Computed values

* atomic hydrogen adsorbed on ruthenium (0001) with CO preadsorbed at 3.8 per nm², slab area 1.59 × 10⁻¹⁴ cm² per cell: RPBE//rev-vdW-DF2 (remark: the same calculation in rev-vdW-DF2 missed its lab check on clean surfaces; the clean surface's cell may differ in width) change in adsorption energy relative to the clean surface (positive = weaker binding) 0.08 eV
* N2H4 adsorbed on a (111) rhodium surface already carrying 1.9 acetylacetonate groups per square nanometer, 1.57 nm² cell, acac: acetylacetonate: rev-vdW-DF2 (remark: this method missed its lab check on clean surfaces; the clean surface's cell may differ in width) change in adsorption energy relative to the clean surface (positive = weaker binding) -0.51 eV